First-principles data

Within PBEsol, IrSi2 (Fm-3m) is found to have a bulk resistivity at room temperature of 18.6 micro-ohm cm.

Within PBEsol, Ta5WCN5 (P3m1) is found to have a bulk resistivity at room temperature of 41.7 micro-ohm cm.

NiCu2Sn (Amm2) was studied in PBEsol, where its bulk resistivity at room temperature equals 10.2 micro-ohm cm.

ordered PdGe0.5Si0.5 (Pmc21) (same cell size and shape as Ni2GeSi) was studied in r2SCAN, where its bulk resistivity at room temperature equals 8.4 micro-ohm cm.

TiPtRu2 (P4/mmm) (same cell size and shape as TiPtNi2) was studied in r2SCAN, where its bulk resistivity at room temperature equals 11.3 micro-ohm cm.

Cu3GaS4 (I-42m) was studied in r2SCAN, where its bulk resistivity at room temperature equals 28.2 micro-ohm cm.

HfGaS (P4/nmm) was studied in r2SCAN, where its bulk resistivity at room temperature equals 23.4 micro-ohm cm.

LiAg2Si (Fm-3m) was studied in PBEsol, where its bulk resistivity at room temperature equals 7.4 micro-ohm cm.